Simulation summary

r2SCAN meta-GGA gives Rb3KH4Po4 (space group Imm2) a density of states within about 0.4 eV of the Fermi energy of 0.424 states/eV per atom.
SOGGA predicts that Zr6Ti4CuAg (space group I4/mmm) has a density of states within about 0.4 eV of the Fermi energy of 1.123 states/eV per atom and an enthalpy of mixing ΔH_mix from the P4/mmm end members Zr3Ti2Ag and Zr3Ti2Cu of 12.76 meV atom⁻¹.
HSE06 hybrid DFT gives V6Mo3Ti2Cr (space group Immm) a density of states within about 0.4 eV of the Fermi energy of 0.949 states/eV per atom and an enthalpy of mixing ΔH_mix from the Fm-3m end members V2MoCr and V2MoTi of -21.49 meV atom⁻¹.
TM gives Pt2Hf (space group Fmmm) a density of states within about 0.4 eV of the Fermi energy of 0.622 states/eV per atom.
DFT-LDA gives antiperovskite Mn4N a density of states within about 0.4 eV of the Fermi energy of 1.703 states/eV per atom, a spin polarization near EF of 22.24 % and a largest single-site spin moment (m_max) of 3.219 μ_B. Experiment gives it an ordered moment of 3.9 μB (for Mn, corner Mn site).
MS-B86bl gives AgLiRuSc3 (space group I4/mmm) a density of states within about 0.4 eV of the Fermi energy of 0.750 states/eV per atom.
r2SCAN+D3(BJ) gives SnTi4GeAs2Te4 (space group I-42m) (under an applied pressure of 4.5 GPa) a density of states within about 0.4 eV of the Fermi energy of 0.458 states/eV per atom.
HISS predicts that Pd2Ge (space group P4/nmm) has a density of states within about 0.4 eV of the Fermi energy of 0.144 states/eV per atom.
vdW-DF3-opt2 predicts that GaB2N2P (space group P3m1) (lattice fixed to that of AlB2N2P) (remark: doubtful) has a density of states within about 0.4 eV of the Fermi energy of 0.114 states/eV per atom.
AM05 gives A15 Nb3Si a density of states within about 0.4 eV of the Fermi energy of 1.074 states/eV per atom.
DFT (PBEsol) predicts that ordered Cd0.75Hg0.25O (space group Pm-3m) has a density of states within about 0.4 eV of the Fermi energy of 0.108 states/eV per atom, a largest normal-mode wavenumber at the simulation cell's Brillouin-zone center of 361.7 1/cm and an enthalpy of mixing ΔH_mix from the Fm-3m end members CdO and HgO of 3.602 meV atom⁻¹.
revTPSS gives AgZn2Al3 (space group P2/m) a density of states within about 0.4 eV of the Fermi energy of 0.313 states/eV per atom.
DFT-LDA gives Ni4CoFeTa2 (space group Cmmm) a density of states within about 0.4 eV of the Fermi energy of 0.946 states/eV per atom, a spin polarization near EF of -31.88 % and a largest single-site spin moment (m_max) of 1.362 μ_B.
SCAN+rVV10 gives Al2Ru3W (space group P4/mmm) a density of states within about 0.4 eV of the Fermi energy of 0.476 states/eV per atom.
SOGGA predicts that Ga6Ag2SrBa (space group Amm2) has a density of states within about 0.4 eV of the Fermi energy of 0.381 states/eV per atom and an enthalpy of mixing ΔH_mix from the I4mm end members BaAgGa3 and SrAgGa3 of 0.294 meV atom⁻¹.
r2SCAN meta-GGA gives Ni2ZrSc (space group Cmmm) a density of states within about 0.4 eV of the Fermi energy of 0.845 states/eV per atom.